{"compound": "PdTe2", "space_group": "Pa-3", "system": "(001) surface, 16.7 Å film", "method": "DFT (r2SCAN)", "work function Φ [eV]": 4.73}
{"compound": "LiZnSb", "space_group": "P63mc", "system": "(11-20) surface, 4.3 Å film", "method": "DFT (LDA)", "ionization potential (IP) [eV]": 4.48}
{"compound": "WMoTe4", "space_group": "Cm", "method": "PBE+D3(BJ)", "mean layer spacing [Å]": 6.864}
{"compound": "Al2GaAs3", "space_group": "P1", "method": "GFN1-xTB (tight binding)", "V/N [Å3/atom]": 22.4}
{"compound": "CoCu2", "space_group": "P-3m1", "system": "(0001) surface, 12.7 Å film", "method": "DFT-PBEsol", "magnetic moment per atom [μB/atom]": 0.53}
{"compound": "rhombohedral GeTe", "system": "(11-20) face, 4.2-Å-thick slab", "method": "DFT-PBE", "remark": "doubtful: it includes the strain energy of another functional's geometry", "surface energy γ [J/m^2]": 0.20}
{"compound": "Mg6ZnO7", "space_group": "C2/m", "system": "neutral missing magnesium atom (site 3 of 3), 42-atom cell, chemical potentials of the pure elements", "method": "DFT-PBEsol", "formation enthalpy [eV]": 7.81}
{"compound": "NbWS3Te", "space_group": "P3m1", "system": "Sb substituting for Nb, 1 in 4", "method": "PBE+D3(BJ)", "cell length a [Å]": 3.246, "c lattice constant [Å]": 12.99, "avg. dopant–NN distance (3 neighbors) [Å]": 2.481, "ΔV/V (per-atom volumes) [%]": 2.909}